DFT results

PET-OMAD-S+D3(BJ) (machine-learned potential) predicts that ZrSSe (P3m1, #156) has an elastic constant C44 of 21.77 GPa.